Pt2Tl [P63/mmc] by DFT (r2SCAN) -> density 18.58 g/cm³, energy above competing phases 174 meV/atom, cohesive energy 4.44 eV/atom, states at Fermi level 0.23 per eV per atom
orthorhombic CaCl2 [Pnnm] by r2SCAN+rVV10 -> density 2.25 g/cm³, energy above competing phases 10 meV/atom, cohesive energy 4.41 eV/atom; vs experiment: density = 2.15 g/cm³ (given as specific gravity), cohesive energy = 4.17 eV per atom (heats of formation)